Simulation summary

| crystal | system | functional | remark | result |
|---|---|---|---|---|
| α-cristobalite SiO2(101) with 4.9 single silanols per nm² | band of the rock of CH3 bonded to O (6 modes per cell) at the reacting site before the step O-Hf(OMe)3* → O-HfH(OMe)2* + H2C=O (earlier: Hf(OMe)4 monomer binds at O-H and loses OMe as MeOH), 1.6 nm² cell | r2SCAN+rVV10 | such values missed their lab check in r2SCAN+rVV10 | harmonic wavenumber (intensity-weighted mean) 1180 cm-1; harmonic wavenumber with D in place of H 913 cm-1 |
| β-Si3N4(0001) with 6.0 NH2 and 6.0 NH per nm² | band of the bend of NH bonded to Hf and Si (one mode per cell) at the reacting site after the step N-H* + N-Hf(NH2)3* → (N)2Hf(NH2)2* + NH3 (earlier: HfCl4 binds at N-H and loses Cl as HCl, then NH3 replaces the grafted group's Cl with NH2, releasing HCl (three times)), 1.5 nm² cell | r2SCAN+rVV10 | such values missed their lab check in r2SCAN+rVV10; the product may have lower forms | harmonic wavenumber 1039 cm-1 |